Calculated properties

According to HSE06 ΔSCF on r²SCAN+rVV10 geometries, a B atom (bonded to 3 F, and to O of the surface) of intact adsorbed BF3 on aminated monoclinic HfO2(001), with 3.8 bridging NH2 and 3.8 bridging OH per nm² (coverage 0.95 per nm²) (remark: not checked against measurements; the surface is metastable, as it has a lower form) has a B 1s XPS peak shift in binding energy, referenced to B with 3 bonded F neighbours in BF3 vapour of -4.46 eV. At the HSE06 ΔSCF on r²SCAN geometries level, the H_i–O_N pair in h-BN (at the measured lattice, charge 0, atom: B with 1 H at 1.19 Å, 2 N at 1.49 Å and 1 O at 1.72 Å, 1.2 Å from the defect) (remark: such values missed their lab check, which had only other elements) shows a B 1s BE shift vs. pristine crystal of -0.33 eV.